Hf$_{2}$Mo$_{3}$Pt (No. 166), using the Hf$_{2}$Ta$_{3}$Pt cell parameters | HSEsol | lowest q = 0 optical phonon frequency ν$_{opt}$ (minus sign if imaginary): 56.82 cm⁻¹
KLiCu$_{2}$Br$_{4}$ (No. 23), under uniaxial strain of +1% in the [010] direction | CHGNet 0.3.0 (machine-learned potential) | lowest q = 0 optical phonon frequency ν$_{opt}$ (minus sign if imaginary): -34.26 cm⁻¹
ZrAuCu4 (F-43m) | PET-OMat-S (machine-learned potential) | lowest q = 0 optical phonon frequency ν$_{opt}$ (minus sign if imaginary): 100.1 cm⁻¹
CdZn$_{4}$S$_{5}$ (No. 160), using the CdZn$_{4}$Se$_{5}$ cell parameters | DFT-HSE06 | lowest q = 0 optical phonon frequency ν$_{opt}$ (minus sign if imaginary): 42.63 cm⁻¹